{"formula": "Mo3Ga2B2", "sg": "Immm", "xc": "LDA", "remark": "doubtful: it includes the strain energy of another functional's geometry", "energy of mixing from Mo3B4 and Mo3Ga4 in the Immm structure [meV/atom]": 295.9}
{"formula": "Mo3GaB3", "sg": "Imm2", "xc": "optPBE-vdW", "remark": "doubtful: it includes the strain energy of another functional's geometry", "energy of mixing from Mo3B4 and Mo3Ga4 in the Immm structure [meV/atom]": 23.31}